Computed values

| Crystal | Symmetry | Method | Result |
|---|---|---|---|
| Ag₄InGaB₂S₈ | C2 | SCAN+rVV10 | m_e* 0.20 m0 |
| W-Co-Cu compound W₃Co₂Cu₃ | P6̄2m | DFT-r2SCAN | volume 13.3 A^3/atom |